We ran r2SCAN+rVV10 on a single Cu adatom on a pseudomorphic Ru bilayer on Cu(111) (remark: this method missed its lab check on metal adatoms; the adatom is partly embedded, or the surface buckles under it; probably depends on the cell's size; the slab's magnetism may be an artefact; the added element's arrangement is assumed) and found that its adatom adsorption energy E$_{ads}$ (gas-phase atom as zero, negative if bound) is -6.061 eV.